r2SCAN on r2SCAN+rVV10 geometries predicts that a Zn atom (in C2H5Zn; bonded to C, and to 2 Si and 2 Ni of the surface) of reacted ZnEt2 (split into C2H5Zn (on Ni and Si) and C2H5 (on Si)) on clean NiSi(010) slab (Miller indices referred to the Pnma cell with b shortest) (0.44 nm⁻² coverage) (remark: the thin slab distorts; the surface is metastable, as it has a lower form; other products may be lower) has a ground-state Bader charge of Zn of 0.45 e, a Bader charge on Zn in the core-hole state, including the charge of the hole of 0.73 e and a ΔN_Bader of the adsorbate (core-hole state minus ground state, overestimates charge transfer) of 0.75.

r2SCAN predicts that a Li–vacancy defect pair (Li_Zn–V_O) in zincite (ZnO) (charge +1, atom: Zn with 3 O at 1.89 to 1.90 Å, 2.4 Å from the defect) has a ground-state Bader charge of Zn of 1.20 e and a Δq_Bader(Zn) relative to the pristine bulk of -0.07 e.